Simulation summary

AcMgTcO₆ (P312)
functional: DFT-r2SCAN
mn* parallel to the (001) plane: 1.4 mₑ
me* along c: 1.1 mₑ

PbLuCuS3 (Cmcm)
functional: DFT-r2SCAN
electron effective mass along a: 0.42 mₑ
me*[010]: 0.63 mₑ
me* along c: 0.89 mₑ

HfTe₄Cl₆ (P1̄)
functional: r2SCAN+rVV10
effective mass of electrons at an angle of 3° to [11̄1]: 0.80 mₑ
effective mass of electrons at an angle of 16° to [111̄]: 1.4 mₑ
effective mass of electrons at an angle of 15° to [011]: 6.6 mₑ

K₃Ce₃NpS₈ (R3̄m)
functional: r2SCAN+rVV10
mn* parallel to the (001) plane: 5.2 mₑ

CaS₂O₃·6H₂O (P1̄)
functional: r2SCAN+rVV10
effective mass of electrons at an angle of 3° to [011̄]: 0.52 mₑ
CB effective mass me* at 9° from the a* direction: 0.96 mₑ
electron effective mass at 24° from the b axis: 1.3 mₑ

MgGeS₃ (C2/m)
functional: r2SCAN+rVV10
me*[010]: 0.17 mₑ
effective mass of electrons at an angle of 7° to [101]: 0.57 mₑ
effective mass of electrons at an angle of 20° to [101̄]: 3.3 mₑ

Sr₂Sb (P4/nmm)
functional: r2SCAN+rVV10
mn* parallel to the (001) plane: 0.78 mₑ
me* along c: 0.49 mₑ

Zr₂TiPt₄Sb₄ (I4̄2m)
functional: DFT-r2SCAN
mn* parallel to the (001) plane: 0.29 mₑ
me* along c: 0.85 mₑ

Sr₃ReH₇ (P6₃/mmc)
functional: DFT-r2SCAN
mn* parallel to the (001) plane: 1.1 mₑ
me* along c: 0.83 mₑ

CuGaCrO₄ (P4₁22)
functional: r2SCAN+U
mn* parallel to the (001) plane: 5.9 mₑ
me* along c: 8.0 mₑ

Rb₂PbI₂F₂ (I4/mmm)
functional: r2SCAN+rVV10
mn* parallel to the (001) plane: 0.66 mₑ
me* along c: 1.5 mₑ

Ag₆OsF₁₂ (R3̄)
functional: DFT-r2SCAN
me* along c: 26 mₑ